Compound & Space group & System & Functional & Remark & Result \\
\hline
HfO2 & Pca21 & Sc on Hf's site, net spin 1 μB at charge 0 and 0 μB at charge -1 & HISS + one-dimensional multiphonon theory with HSE06 coupling & the same atoms are lower as another defect; near or past the s-wave limit, so it only shows fast capture; such values missed their lab check badly, and real capture can be far faster & direct MPE hole capture cross section at 300 K (initial charge -1) 4.4e-13 cm² \\
amorphous gallium zinc oxide with an atomic Ga:Zn ratio of 2:1 & - & O atom (bonded to 2 Ga and 1 Zn; 3.07 Å from the defect) at interstitial H (charge +1; as a hydroxyl; nearest metals Ga at 2.4 Å, Ga at 2.6 Å, Zn at 2.6 Å, Ga at 2.6 Å and Zn at 3.2 Å) & DFT (r2SCAN) & not checked against measurements; a learned potential made the glass; without the cell's charged background, about 0.2 eV higher per unit of positive charge; with the core hole its sign may differ & initial-state O 1s core-level binding energy shift relative to the O average in the defect-free film -0.15 eV; initial-state O 1s core-level binding energy shift relative to the same atom in the defect-free structure 0.06 eV \\
amorphous Al2O3 film on amorphous InGa3Zn2O8 & - & O vacancy with added S (charge 0; 0.6 Å into the amorphous Al2O3 from the interface; nearest its centre are S at 0.0 Å, Al at 2.3 Å and Al at 2.3 Å) in a stack & PBEsol on HSE06 geometries & atoms' shifts narrowly missed their lab check; one small model of the interface; includes a wider rearrangement of the stack & defect-induced initial-state O 1s CLS of a single atom at 2.9 Å from the centre of the defect -1.02 eV; initial-state ΔBE(O 1s) due to the defect (single atom, 3rd highest ΔBE of 3 site types 3.0 Å from defect center) -0.07 eV; defect-induced initial-state O 1s binding-energy shift for one atom 3.0 Å from the defect center (2nd highest value among 3 site types at that distance) 0.03 eV; initial-state O 1s binding-energy shift caused by the defect (mean over 2 atoms 3.0 Å from the defect's centre, the highest in value of 3 sorts there) 0.30 eV; defect-induced initial-state O 1s CLS of a single atom at 3.1 Å from the centre of the defect 0.40 eV; average initial-state O 1s BE shift due to the defect for 2 atoms 3.2 Å from its center -0.07 eV \\
amorphous indium zinc oxide with an atomic In:Zn ratio of 2:1 & - & O atom (bonded to 2 In and 2 Zn; 2.46 Å from the defect) at interstitial H (charge -1; as H on metal; nearest metals In at 1.8 Å, In at 2.1 Å, In at 2.4 Å, Zn at 3.0 Å and Zn at 3.1 Å) & DFT (r2SCAN) & such values missed their lab check; a learned potential made the glass; usually not the lowest form at this charge & ¹⁷O quadrupole coupling C_Q (eQV_zz/h) -1.91 MHz; EFG asymmetry parameter η 0.77 \\
bare (100) face of diamond, reconstructed 2×1 with symmetric dimers & - & reacted AlMe2Cl (split into CH2AlCl (on C), CH3 (on C) and H (on C)), coverage 0.99 × 10¹⁴ cm⁻² & r2SCAN on r2SCAN+rVV10 geometries & other products may be lower & adsorption-induced vacuum level shift ΔE_vac (relative to the surface without adsorbate) -0.57 eV \\
the reaction WO2Cl2* → WOCl2* + O* on Si-terminated tetragonal WSi2(112) precovered with 5.6 I per nm² & - & 1.24 nm² cell & harmonic transition-state theory on optB88-vdW//rev-vdW-DF2 & the same calculation in rev-vdW-DF2 missed its lab check on clean surfaces' barriers; the surface itself rearranges; counts from the reactant's rearranged layer; the top may be too high, as its layer is in a higher form than the reactant's; may include a further rebuilding of the surface; may be too fast, as any rise to the separated fragments isn't counted & log10 of the reactive sticking coefficient at 300 °C, neglecting site blocking by the layer -1.8 \\
amorphous In-Ga-Zn oxide (In:Ga:Zn = 1:1:4) & - & O atom (bonded to 1 In and 3 Zn; 3.79 Å from the defect) at an O vacancy with one H 2.9 Å away (charge -1; as H on metal; the missing O was bonded to 4 Zn; the metals nearest to the vacant site are Zn at 1.1 Å, Zn at 1.6 Å, Zn at 2.2 Å, Zn at 3.2 Å and Zn at 3.3 Å) & DFT (r2SCAN) & not checked against measurements; a learned potential made the glass; metals trap two of the electrons, and in HSE06 such forms are almost never as stable as charge +1; includes a lasting rearrangement of the glass; without the cell's charged background, about 0.2 eV higher per unit of positive charge; with the core hole its sign may differ & initial-state O 1s core-level binding energy shift relative to the O average in the defect-free film 0.15 eV; initial-state O 1s core-level binding energy shift relative to the same atom in the defect-free structure -0.09 eV \\
the reaction CpH* → (Cp)* + H* on Si/Ti-terminated Ti5Si3(0001) & - & - & RPBE//rev-vdW-DF2 & not checked against measurements; the program warned about an electronic state & reaction energy at infinite separation of the adsorbed species -1.39 eV \\
α-cristobalite SiO2(101) with 4.9 single silanols per nm² & - & band of the bend of OH bonded to Si (mixed with the Si-O stretch of O bonded to Mo and Si; 2 modes per cell) at the reacting site before the step O-Mo(NMe2)3* → O-MoH(NMe2)2* + MeN=CH2 (earlier: Mo(NMe2)4 binds at O-H and loses NMe2 as HNMe2), 1.6 nm² cell & r2SCAN+rVV10 & not checked against measurements & integrated IR absorption intensity per cell, polarised along the surface normal 87 km/mol \\
reactant complex of the gas-phase oxidative addition MoHCp(CO)2 + Si2H6 → MoH(SiH3)2Cp(CO)2 & - & spin singlet & ωB97X-D3(BJ) & - & Si···Si separation for the bond broken by the reaction 2.34 angstrom; Mayer bond order of the silicon–silicon bond that breaks during the reaction 0.92; internuclear distance R(Mo–Si) for the shorter bond formed on going from reactants to products 2.53 angstrom; Mayer bond order (MBO) of the shorter Mo–Si bond made in the reaction 0.67; molybdenum–silicon distance of the longer bond formed during the reaction 3.99 angstrom; Mayer bond order of the longer Mo-Si bond formed in the reaction 0.03 \\
NH decomposition (NH* → H* + N*) over Rh(211) already covered by 9.4 NH per nm² & - & supercell area of 1.07 nm² & harmonic transition-state theory on optB88-vdW//rev-vdW-DF2 & the same calculation in rev-vdW-DF2 missed its lab check on clean surfaces' barriers & log10(k1/s⁻¹), forward step, T = 200 °C 5.2; log10(k1/s⁻¹), forward step, T = 300 °C 6.5; log10(k1/s⁻¹), forward step, T = 400 °C 7.5 \\
amorphous indium gallium oxide with an atomic In:Ga ratio of 2:1 & - & In atom (bonded to 5 O and 1 H; to 6 O without the defect; 1.90 Å from the defect) at interstitial H (charge -1; as H on metal; nearest metals Ga at 1.7 Å, In at 1.9 Å, Ga at 3.0 Å, In at 3.2 Å and In at 3.4 Å) & DFT (r2SCAN) & not checked against measurements; a learned potential made the glass; the structure isn't a minimum in HSE06; usually not the lowest form at this charge; without the cell's charged background, about 0.2 eV higher per unit of positive charge; with the core hole its sign may differ & initial-state In 1s core-level binding energy shift relative to the In average in the defect-free film 0.07 eV; initial-state In 1s core-level binding energy shift relative to the same atom in the defect-free structure -0.38 eV \\
amorphous In-Ga oxide (In:Ga = 1:2) & - & O atom (bonded to 1 In and 2 Ga at 1.87 to 2.13 Å), defect-free, quenched sample 5 & LAK on r2SCAN geometries & such values missed their lab check; a learned potential made the glass & ¹⁷O quadrupole coupling C_Q (eQV_zz/h) 4.82 MHz \\
O vacancy in amorphous In2O3 (in cells of 150 atoms) & - & site-averaged, N = 4, O-site neighbors: 4 In & hybrid DFT (HSE06) & a learned potential made the glass; not checked against measurements; the RPA puts such levels lower in energy; leaves out sites that trap nothing; some of its traps are shallow in r2SCAN, and may ionise in a larger cell & EC − ε(+2/0), both charge states at one site -0.84 eV \\
bond-breaking step that turns adsorbed AlHCl into adsorbed AlCl plus hydrogen adatom on Al/Ru-terminated RuAl(110) & - & - & harmonic transition-state theory on rev-vdW-DF2 & this method missed its lab check on barriers & log10(k1/s⁻¹), forward step, T = 200 °C 12.3; log10(k1/s⁻¹), forward step, T = 300 °C 12.5; log10(k1/s⁻¹), forward step, T = 400 °C 12.6 \\
F-43m phase of BAs with Si-for-As substitution at 3.12% of the As positions (doping level 1.1×10²¹ cm⁻³) & - & periodic dopants in the neutral charge state, lattice vectors of the r2SCAN-relaxed undoped host, spin-orbit effects omitted & LAK on r2SCAN geometries & not checked against measurements & number of free holes contributed by each dopant atom 1 \\
amorphous Si2N2O terminated with 1.7 NH2, 3.4 OH and 3.4 NH per nm² & - & O atom (in CH3O3S, which has no bond to the surface; bonded to S; accepting an H bond from N, accepting an H bond from O; one of 3 alike) of reacted MeSO3H (split into CH3O3S (with no bond to the surface) and H (on N)), coverage 0.85 × 10¹⁴ cm⁻² & r2SCAN ΔSCF on r2SCAN+rVV10 geometries & its lab check passed, but had no case like this; one small patch, and a learned potential made the glass; the surface is metastable, as it has a lower form; other products may be lower & binding energy Eb of the oxygen 1s level with respect to the vacuum level of the surface without adsorbates (calibrated to one measured line) 536.19 eV; O 1s binding energy shift relative to the substrate peak -0.16 eV; initial-state contribution to the O 1s core-level shift relative to the substrate peak -0.59 eV; O 1s final-state shift vs. the substrate line 0.43 eV \\
amorphous indium gallium oxide with an atomic In:Ga ratio of 3:1 & - & Ga atom (neighbours O at 1.86, 1.87, 1.97 and 2.01 Å; H at 1.69 Å; nearest metal In at 3.19 Å; 1.69 Å from the defect) at an O vacancy holding one H (charge +1; as H on metal; the missing O was bonded to 3 In and 1 Ga; nearest metals Ga at 1.8 Å, In at 2.2 Å, In at 2.3 Å, In at 2.8 Å and Ga at 3.4 Å) & HSE06 ΔSCF on r2SCAN geometries & not checked against measurements; a learned potential made the glass; without the cell's charged background, about 0.2 eV higher per unit of positive charge & XPS chemical shift ΔEb of the Ga 2p level relative to its mean in the defect-free film -0.06 eV \\
Br-terminated Ge(100)-(2×1), one Br per dimer atom & - & etch step (*Ge)2(*GeBr)GeBr + Br(g) → Ge-Br-Ge, with the radical bridging the two atoms whose bond has parted (Br• breaking the Ge-Ge dimer bond), 1.28 nm² supercell & HSE06-D3(BJ)//r2SCAN+rVV10 & this method missed its lab check on barriers; a barrierless path may exist; semilocal DFT tends to lower or remove radicals' barriers; the saddle may be that of another motion; without the halogen atom's spin-orbit coupling & relative energy of the transition state, with the separated reactants as zero -0.15 eV \\
Cl loss from TaCl5* to give TaCl4* and Cl* on the Al-terminated (110) facet of Al3Ta already carrying 17.2 Al adatoms per nm² & - & supercell area of 1.4 nm² & harmonic transition-state theory on rev-vdW-DF2 & this method missed its lab check on clean surfaces' barriers; an adsorbed state may be short-lived; no saddle was found on the path; may be too fast, as any rise to the separated fragments isn't counted & log10(k1/s⁻¹), forward step, T = 200 °C 11.4; log10(k1/s⁻¹), forward step, T = 300 °C 11.8; log10(k1/s⁻¹), forward step, T = 400 °C 12.1 \\
amorphous InGaZnO_x (In/Ga/Zn molar ratio 5/1/6) & - & O atom (neighbours In at 2.05 Å (which has 3 O), In at 2.10 Å (6 O), In at 2.19 Å (6 O); 3.58 Å from the defect) at an O vacancy with one H 2.7 Å away (charge 0; as H on metal; the missing O was bonded to 2 In and 2 Zn; the metals nearest to the vacant site are In at 2.0 Å, Zn at 2.0 Å, In at 2.2 Å, Zn at 2.7 Å and Ga at 3.6 Å) & DFT (r2SCAN) & not checked against measurements; a learned potential made the glass; this form is never the stable one in HSE06 & Fermi contact coupling A_iso of ¹⁷O -35.9 MHz; oxygen-17 principal hyperfine parameter A of smallest magnitude -22.7 MHz; intermediate-magnitude ¹⁷O A-tensor principal component -23.1 MHz; principal value of A(¹⁷O) with the largest magnitude -62.0 MHz \\
vapor-phase ligand metathesis of InH2Cl with SiH4 giving InH3 and SiH3Cl & - & - & PW6B95-D3(BJ)//ωB97X-D3(BJ) & not checked against measurements & enthalpy change from reactants to products at 298 K 40.8 kJ/mol \\
isolated Fe adatom on Os(0001) at an A step (square microfacet) & - & - & RPBE & - & step attachment energy at the ascending step edge, relative to the terrace (negative if bound to the step) -0.998 eV \\
near-interface oxygen vacancy in the Al2O3/In-terminated InAs(001) stack & - & 3.2 Å into the amorphous Al2O3 from interface 2, the lower cation-terminated (001) face of InAs against Al2O3, at a site bonded to 3 Al & hybrid DFT (HSE06) & one site in one model; one charge is only metastable; includes a wider rearrangement of the stack; a nearby site is lower; a lower state of another sort isn't counted; a lower structure may be missing; this method missed its lab check & (+2/+1) charge transition level above the VBM of InAs 3.45 eV; thermodynamic transition level (+2/+1), energy below the conduction band edge of InAs -3.21 eV; ε(+2/+1) − E_VBM, a-Al2O3 5.43 eV; depth of the (+2/+1) defect level below the conduction band edge of amorphous Al2O3 0.01 eV; (+2/0) charge transition level above the VBM of InAs 2.05 eV; thermodynamic transition level (+2/0), energy below the conduction band edge of InAs -1.80 eV \\